We ran GGA-PBE on ordered Hf₀.₅Zr₀.₅SiO₄ (space group I4̄m2) (+1.2% uniaxial deformation along [100]) (remark: doubtful) and found that its electron effective mass is 2.20 electron masses.

When CdClCsI₂ (space group Pmmm) is calculated with GGA-PBE (remark: doubtful), the electron effective mass is 0.26 electron masses.

When Na₃S₃SbSe (space group R3m) is calculated with mBJ, the electron effective mass is 1.13 electron masses.

We ran r²SCAN on InN₄Sc₂Y (space group R3̄m) (-2.4% uniaxial deformation along [0001]) and found that its electron effective mass is 0.42 electron masses.

We ran LDA+SOC on AsGa₃P₂ (space group P3m1) ((0001) in-plane biaxial strain of -1.6%) and found that its electron effective mass is 0.18 electron masses.

When Ge₃Si₂Sn (space group Imm2) is calculated with GLLB-SC, the electron effective mass is 0.27 electron masses.

We ran GLLB-SC on Ge2N2O (space group Cmc21) (-1.5% uniaxial strain along [001]) and found that its electron effective mass is 0.34 electron masses.

We ran GGA-PBEsol on PbMg3Se2Te2 (space group Cm) and found that its electron effective mass is 0.25 electron masses.

When InGaS2 (space group P-6m2) is calculated with PBE+D3(BJ), the electron effective mass is 0.16 electron masses.

When Sc2InAlO6 (space group R3) (-1% biaxial strain in the (0001) plane) is calculated with r²SCAN, the electron effective mass is 0.54 electron masses.

We ran r²SCAN on Al₃O₆Y (space group R3) (uniaxial [0001] strain of +2.4%, laterally clamped) and found that its electron effective mass is 0.45 electron masses.

We ran r2SCAN+rVV10 on low quartz (O₂Si) ((0001) in-plane biaxial strain of -1%) and found that its electron effective mass is 0.49 electron masses. Measurements on O2Si (amorphous) find an electron mass of 0.5 m_e (film, tunnelling effective mass, thermally grown thin oxide, Fowler-Nordheim tunnelling).